1. Ba2YInSe5 (Cmc21): PBE0 formation energy -1.88 eV per atom
2. orthorhombic CaSnO3: r2SCAN+D3 formation energy -2.57 eV per atom
3. orthorhombic CsSc(SeO3)2 (Pnma): r2SCANh formation energy -1.89 eV per atom
4. orthorhombic BaEr2ZnO5 (Pnma): revPBE+D3 formation energy -2.92 eV per atom
5. zincblende GaP: PET-OMat (a learned potential that was trained on PBE), at its own relaxed structure and not DFT's formation energy -0.42 eV per atom [lab value: formation enthalpy -102.5 kJ/mol (cubic, 298 K)]
6. rhombohedral RbTi2(PO4)3 (R-3c): r2SCAN+D4 formation energy -2.82 eV per atom
7. cubic UO (Fm-3m): r2SCAN+D4 formation energy -2.59 eV per atom
8. monoclinic TeCl4 (C2/c): HSE06, corrected for spin-orbit coupling (remark: it relaxed far from the starting structure) formation energy -0.62 eV per atom [lab value: formation enthalpy -320.8 kJ/mol (298.15 K, e.m.f.)]